| crystal | symmetry | theory | result | measured |
|---|---|---|---|---|
| Ac6ZnSi2S14 | P3 | r2SCAN+rVV10 | calculated smallest direct gap including spin–orbit coupling (SOC) 2.51 eV | - |
| half-Heusler LaPdBi | - | r2SCAN+rVV10 | shear modulus G 36.3 GPa; E-modulus 94.7 GPa; negative ratio of transverse to axial strain 0.30; ρ_calc 9.23 g/cm³; B 80.0 GPa; A^U 0.20 | Young's modulus 83 GPa (half-Heusler, polycrystal, spark plasma sintered, PEM) |